DFT results

crystal & space group & system & theory & remark & result \\
\hline
rhombohedral Ga$_{5}$P$_{2}$As$_{2}$Sb & R3m, #160 & - & r2SCAN & without LO-TO splitting & highest phonon wavenumber at q = 0 (without LO–TO splitting) 371 cm-1 \\
trigonal Ta$_{5}$VCN$_{5}$ & P3m1, #156 & - & BEEF-vdW & - & calculated electronic band gap 0.00 eV \\
triclinic cesium tin gallium fluoride (CsSnGaF$_{6}$) & P1, #1 & -1.2% uniaxial strain along [001] & PET-MAD-S 1.6+D3(BJ) (machine-learned potential) & - & energy relative to the unstrained structure 0.100 meV atom⁻¹; uniaxial stress (+ tensile, − compressive) -0.160 GPa \\
monoclinic intermetallic Ta$_{2}$Nb$_{7}$ & C2/m, #12 & - & PBEsol & - & lowest ω$_{opt}$(Γ) (< 0 if imaginary) 79.22 cm-1 \\
hexagonal manganese diselenide & P6$_{3}$/mmc, #194 & - & HSE06 & not the ground state; doubtful & near-Fermi-level density of states (DOS, window half-width ≈ 0.2 eV) 0.253 states/eV per atom \\
monoclinic intermetallic Ca$_{2}$Sn$_{3}$Al & Cm, #8 & - & HSE06 & - & cell volume per atom 26.9 Å^3/atom \\
tetragonal intermetallic BaAgGa$_{3}$ & I4mm, #107 & +1.6% biaxial strain in the (001) plane & HSE06 & - & lowest ω$_{opt}$(Γ) (< 0 if imaginary) 63.58 cm-1 \\
marcasite-type ruthenium dinitride & - & at 6 GPa & PBEsol & - & maximum first-shell Ru–neighbour separation r$_{max}$ 2.070 angstrom; ΔV/V -1.751 % \\
ZrPtSn & F-43m & - & PET-OMAD-S (machine-learned potential) & without LO-TO splitting & highest phonon wavenumber at q = 0 (without LO–TO splitting) 187 cm-1 \\
tetragonal intermetallic MgPdZn$_{2}$ & I4/mmm, #139 & - & optB86b-vdW & - & near-Fermi-level density of states (DOS, window half-width ≈ 0.2 eV) 0.226 states/eV per atom; Fermi-surface average of v$_{F}$ 10.01 10⁵ m/s \\
tetragonal intermetallic Mg$_{6}$NiPtPd$_{4}$ & I4/mmm, #139 & +0.8% uniaxial strain along [001] & r2SCAN & - & lowest ω$_{opt}$(Γ) (< 0 if imaginary) 82.50 cm-1 \\
NaCd2AlS4 & I-42m & - & AK13 & - & m$_{e}$* 0.37 m0 \\
monoclinic K$_{4}$InI$_{3}$Br$_{2}$ & C2/m, #12 & - & GAM & doubtful & m$_{e}$* 0.44 m0 \\
triclinic In$_{2}$Si$_{2}$S$_{3}$O$_{3}$ & P1, #1 & +1% uniaxial strain along [001] & r2SCAN & without LO-TO splitting & highest phonon wavenumber at q = 0 (without LO–TO splitting) 874 cm-1 \\
cubic intermetallic Mg$_{2}$NiAg & Fm-3m, #225 & - & r2SCAN & - & formation enthalpy -0.10 eV/atom \\
orthorhombic In$_{5}$PAs$_{4}$ & Imm2, #44 & - & PET-MAD-S 1.6 (machine-learned potential) & - & G$_{H}$ 24.92 GPa; Young's modulus E in the Hill approximation 65.27 GPa; polycrystalline Poisson's ratio ν (Hill average) 0.309; Vickers hardness (empirical model) 3.764 GPa; polycrystalline longitudinal sound velocity 4.092 km s⁻¹; shear sound speed (polycrystalline) 2.150 km s⁻¹ \\
cubic intermetallic HfAuCu$_{4}$ & F-43m, #216 & - & MACE-MPA-0 (machine-learned potential) & - & formation enthalpy -0.26 eV/atom \\
tetragonal magnesium silver tin telluride (MgAg$_{2}$SnTe$_{4}$) & I-4, #82 & - & PBEsol & - & calculated electronic band gap 0.20 eV \\
CdHg3Te4 & I-42m & at 1 GPa & r2SCAN & - & ΔV/V -2.321 % \\
hexagonal Al$_{5}$C$_{3}$N & P6$_{3}$mc, #186 & -1% uniaxial strain along [11-20] & r2SCAN & - & lowest ω$_{opt}$(Γ) (< 0 if imaginary) 84.51 cm-1; mean electronic dielectric constant ε$_{∞}$ 6.458; long-wavelength refractive index n$_{∞}$ averaged over polarisation directions 2.541 \\
D019 titanium trialuminide & - & - & vdW-DF & doubtful: it includes the strain energy of another functional's geometry & structural energy difference relative to the I4/mmm form 77.20 meV atom⁻¹ \\
ZnIn2ZrN4 & I-4 & - & PBEsol & - & bulk modulus 144 GPa \\
cubic copper hafnium nitride (CuHf$_{3}$N$_{4}$) & Pm-3m, #221 & - & HSE06 & - & near-Fermi-level density of states (DOS, window half-width ≈ 0.2 eV) 0.254 states/eV per atom; G$_{H}$ 151.3 GPa; Young's modulus E in the Hill approximation 381.2 GPa; C11 484.2 GPa; C12 154.4 GPa; C44 142.9 GPa \\
orthorhombic Ti$_{4}$C$_{3}$O & Cmmm, #65 & - & r2SCAN & - & near-Fermi-level density of states (DOS, window half-width ≈ 0.2 eV) 0.309 states/eV per atom \\
rhombohedral intermetallic Sr$_{2}$AgCu & R3m, #160 & - & r2SCAN & - & calculated electronic band gap 0.00 eV \\
tetragonal CuAgZnGeS$_{4}$ & I-4, #82 & - & PET-MAD-S 1.6 (machine-learned potential) & - & G$_{H}$ 24.30 GPa; Young's modulus E in the Hill approximation 65.31 GPa; highest Γ-point phonon frequency of the simulation cell 348.7 cm-1; E$_{mix}$ (ref. Cu$_{2}$ZnGeS$_{4}$ and Ag$_{2}$ZnGeS$_{4}$, both I-42m) 12.56 meV atom⁻¹; polycrystalline Poisson's ratio ν (Hill average) 0.344; polycrystalline longitudinal sound velocity 4.735 km s⁻¹ \\
δ-gallium selenide & P6$_{3}$mc, #186 & -2% uniaxial strain along [11-20] & r2SCAN+D3(BJ) & - & average Poisson strain 0.418 % \\
monoclinic Mn$_{2}$FeCoHfZrSi$_{4}$ & P2, #3 & - & PBEsol & - & magnetic moment per atom 0.47 μ_B/atom \\
orthorhombic intermetallic W$_{2}$IrRh & Pmm2, #25 & - & PET-OMat-S (machine-learned potential) & - & cell volume per atom 15.1 Å^3/atom \\
monoclinic Ga$_{2}$AlPAs$_{2}$ & Cm, #8 & - & BLYP & - & calculated direct band gap 0.629 eV \\
tetragonal intermetallic MnFe$_{2}$Ni & I4/mmm, #139 & -1% biaxial strain in the (001) plane & r2SCAN-L & - & near-Fermi-level density of states (DOS, window half-width ≈ 0.2 eV) 0.858 states/eV per atom; Fermi-surface average of v$_{F}$ 3.093 10⁵ m/s; spin polarization near the Fermi level -0.06 %; max. atomic spin moment m$_{s}$ 2.049 Bohr magnetons \\
BaTeO3 & P21/m & - & PBEsol & - & Debye temperature from elastic constants 252.4 K \\